Simulation summary

When ZnSe (F-43m) with Cl on 6.25% of the Se sites (1.4×10²¹ cm⁻³) (periodic array of neutral dopants, at the undoped r2SCAN lattice, no spin-orbit coupling) is calculated with r2SCAN meta-GGA (remark: the same calculation in HSE06 missed its lab check; the sampled k-points may miss some valleys), the Fermi level above the valence band edge is 3.147 eV, the rise of the absorption edge is 1.423 eV, the optical effective mass of the electrons is 0.421 m_e and the unscreened plasma energy is 2.12 eV.

We ran HSE06 on r2SCAN geometries on InN (hexagonal, P63mc) with 6.25% Si occupancy on the In site (2.0×10²¹ cm⁻³) (regularly spaced neutral dopants, constrained to the pristine r2SCAN cell, no SO coupling) (remark: this method missed its lab check) and found that its Fermi level above the valence band edge is 2.498 eV, its rise of the absorption edge is 2.117 eV, its optical effective mass of the electrons is 0.553 m_e and its unscreened plasma energy is 2.24 eV.

We ran r2SCAN meta-GGA on Mo-doped MgZnO₂ (Pmc2₁) with 3.12% of the Zn sites replaced by Mo (6.6×10²⁰ cm⁻³) (ordered alloy, periodic array of neutral dopants, at the undoped r2SCAN lattice, site symmetry 1, no spin-orbit coupling) (remark: the same calculation in HSE06 missed its lab check; another form is close in energy, and other methods may prefer it) and found that its Fermi level above the valence band edge is 3.386 eV, its rise of the absorption edge is 0.734 eV, its optical effective mass of the electrons is 0.467 m_e and its unscreened plasma energy is 1.40 eV.

We ran r2SCAN meta-GGA on the P6₃mc phase of InN with 2.78% of its indium atoms replaced by carbon (8.9×10²⁰ cm⁻³) (neutral-dopant supercell, cell held at the pristine r2SCAN lattice, mirror-only site symmetry, spin-orbit coupling omitted) (remark: the same calculation in HSE06 missed its lab check) and found that its Fermi level above the valence band edge is 1.484 eV, its rise of the absorption edge is 1.575 eV, its optical effective mass of the electrons is 0.487 m_e and its unscreened plasma energy is 1.59 eV.